1. Ba2BO3Br (P321): MACE-MPA-0 (machine-learned potential) enthalpy of formation -2.8 eV/atom
2. HfSnPt2S8 (P2/m), +2% (001) biaxial strain: r2SCAN D(E) averaged from about 0.4 eV below to about 0.4 eV above E_F 0.180 states/eV per atom
3. CrCo2 (Cmcm): HSE06 volume per atom 10 Å3/atom
4. Ga2AlP3 (Cm), pressure: 4 GPa: GFN1-xTB (tight binding) volume per atom 21 Å3/atom